HSE06 gives a substitutional nitrogen impurity (N_O) in an amorphous oxide of Ga and Zn in the atomic ratio 2:1 (relative to half a molecule each of N2 and O2, electron chemical potential at the CBM, O site with original nearest neighbours Ga at 1.84, 1.88 Å and Zn at 1.96 Å) (remark: a learned potential made the glass; not checked against measurements, and a related check on crystals missed; a single hole may be bound too weakly; one site in one model) an energy of formation for charge state 0 of 4.83 eV.

r²SCAN predicts that F occupying the oxygen site in amorphous 1:3:6 In-Ga-Zn oxide (mean over sites, Fermi level at the conduction band minimum, against ½F2 and ½O2) (remark: a learned potential made the glass; not checked against measurements; some of its traps are shallow in r2SCAN, and may ionise in a larger cell) has an energy of formation for charge state -1 of 0.65 eV.

HISS predicts that N on O's site in amorphous In-Ga-Zn oxide (In:Ga:Zn = 1:1:4) (at an O site originally bonded to Ga at 1.82 Å, Zn at 1.89 Å, Zn at 1.92 Å, Fermi level at the conduction band minimum, against ½N2 and ½O2) (remark: a learned potential made the glass; not checked against measurements, and a related check on crystals missed; a single hole may be bound too weakly; one site in one model) has an energy of formation for charge state 0 of 4.50 eV.

RPBE//rev-vdW-DF2 gives BOCH(CH2N(CH3)2)(CH3) on Ni(111) (remark: the same calculation in rev-vdW-DF2 missed its lab check) a formation energy w.r.t. BH3(g), H2O(g), CH4(g), NH3(g) and H2(g) of 4.03 eV.

RPBE//rev-vdW-DF2 predicts that C2 adsorbed on Mo(110) (remark: the same calculation in rev-vdW-DF2 missed its lab check) has an E_f (vs. CH4(g), H2(g)) of 2.20 eV.

rev-vdW-DF2 gives CH3C(O)NC adsorbed on Ru(10-15) (remark: this method missed its lab check) a reaction energy of formation from gaseous CH4, NH3, H2O and H2 of 2.52 eV.

optB88-vdW//rev-vdW-DF2 gives C2 adsorbed on W(110) (remark: the same calculation in rev-vdW-DF2 missed its lab check) an E_f (vs. CH4(g), H2(g)) of 1.36 eV.

HSE06 (relaxed in HSE06) gives Cl at an interstitial site in low-density amorphous InGaZnO4, ρ = 4.75 g cm⁻³ (averaged over sites, EF = CBM, ½Cl2 reference) (remark: a learned potential made the glass; not checked against measurements) an energy of formation for charge state -1 of -1.90 eV.